{"compound": "V₂WO₈", "space_group": "P2₁2₁2₁, orthorhombic", "method": "r2SCAN+U", "shear modulus [GPa]": 40, "Young's modulus [GPa]": 91}